When tantalum telluride (Ta$_3$Te) [#223] is calculated with PET-MAD-S 1.6 (machine-learned potential), the bulk modulus is 178 GPa.
We ran LDA on the Fe-In-Ga compound Fe$_4$InGa [#164] (SL with (m, n) = (1, 1)) and found that its bulk modulus is 178 GPa.
We ran MACE-MPA-0 (machine-learned potential) on Pd2AgZn [P4/mmm] and found that its bulk modulus is 120 GPa.
We ran GGA-PBEsol on the Pt-Al-In compound PtAlIn [#129] (SL with (m, n) = (1, 1)) and found that its bulk modulus is 122 GPa.
Experiment gives ZnO (P63mc) a bulk modulus of 138.9 GPa (zincite, polycrystal, 298 K, isothermal, 99% dense, ultrasonic interferometry). We ran HSE on wurtzite zinc oxide [#186] and found that its bulk modulus is 145 GPa.
We ran PET-OMat-S (machine-learned potential) on Sc4RuCo [I422] and found that its bulk modulus is 86 GPa.
When Cu2CdGeSe2S2 [Fmm2] (1 + 1 superlattice) is calculated with PET-OMAD-S (machine-learned potential), the bulk modulus is 69 GPa.
When GaN (hexagonal, P63mc) is measured, the bulk modulus is 188 GPa. When zinc-blende GaN [F-43m] is calculated with LDA, the bulk modulus is 199 GPa.
When FeCo2Ni2 [P4/m] (1 + 1 superlattice) is calculated with MACE-MPA-0 (machine-learned potential), the bulk modulus is 195 GPa.
We ran GGA-PBEsol on strontium copper phosphide (SrCuP) [#187] and found that its bulk modulus is 75 GPa.
We ran r²SCAN on Si2SnGe [P-4m2] (3 + 3 superlattice) and found that its bulk modulus is 73 GPa.
When the Mn-Rh-Co-Al compound MnRhCoAl [#216] is calculated with r²SCAN, the bulk modulus is 172 GPa.
We ran PET-OMat-S (machine-learned potential) on gold tin antimonide (AuSn$_4$Sb) [#166] and found that its bulk modulus is 41 GPa.
We ran PET-OMat-S (machine-learned potential) on TaVMo2Mn2Ge2 [P-4m2] (1 + 1 superlattice) and found that its bulk modulus is 179 GPa.
When Sc2Ir4SnGe [P4/nmm] (2 + 2 superlattice) is calculated with GGA-PBEsol, the bulk modulus is 210 GPa.
We ran PET-MAD-S 1.6 (machine-learned potential) on barium lanthanum copper sulfide (BaLaCuS$_3$) [#11] and found that its bulk modulus is 50 GPa.
When Co$_2$PtPdCuSi [#25] (SL with (m, n) = (1, 1)) is calculated with MACE-MPA-0 (machine-learned potential), the bulk modulus is 141 GPa.
We ran PET-OMat-S+D3(BJ) (machine-learned potential) on CsScTe2 [R-3m] and found that its bulk modulus is 32 GPa.
When rubidium zirconium iodide (Rb$_2$ZrI$_6$) [#225] is calculated with PET-OMat-S (machine-learned potential), the bulk modulus is 9 GPa.
When the Cd-Co-Cu compound Cd$_4$CoCu$_3$ [#123] is calculated with PET-OMat-S (machine-learned potential), the bulk modulus is 89 GPa.
We ran PET-MAD-S 1.6 (machine-learned potential) on the Sc-Ag-Cu-In compound ScAgCuIn [#216] and found that its bulk modulus is 84 GPa.
We ran PET-OMat-S (machine-learned potential) on nickel tin antimonide (Ni$_6$SnSb) [#166] (SL with (m, n) = (2, 2)) and found that its bulk modulus is 167 GPa.
When the Nb-W-Ga compound NbWGa [#107] is calculated with PET-OMat-S (machine-learned potential), the bulk modulus is 187 GPa.
When the Mg-Y-Al-Zn compound Mg$_4$Y$_6$AlZn [#13] (SL with (m, n) = (2, 2)) is calculated with SevenNet-l3i5 (machine-learned potential), the bulk modulus is 47 GPa.